DFT results

Q: What does HSE06 give for Ga on Al's site next to interstitial Cu in alpha-Al2O3 (R-3c) (charge +3, spin 1, about C1 symmetry, nucleus: Al with 6 O at 1.80 to 1.99 Å and 1 Cu at 2.28 Å, 2.28 Å from the atom with the most spin) (remark: the isotropic part lacks core polarization)?
A: The principal ²⁷Al hyperfine value (smallest in size) is -4.65 MHz, the principal ²⁷Al hyperfine value (middle in size) is -6.52 MHz and the principal ²⁷Al hyperfine value (largest in size) is -6.54 MHz.

Q: What does HSE06 give for Sc_Al–Nᵢ in 2H-aluminum nitride (charge +1, spin 1, about Cs symmetry, nucleus: Al with 4 N at 1.86 to 1.94 Å, 4.41 Å from the atom with the most spin) (remark: the isotropic part lacks core polarization)?
A: The principal ²⁷Al hyperfine value (smallest in size) is 2.31 MHz, the principal ²⁷Al hyperfine value (middle in size) is 2.44 MHz and the principal ²⁷Al hyperfine value (largest in size) is 3.85 MHz.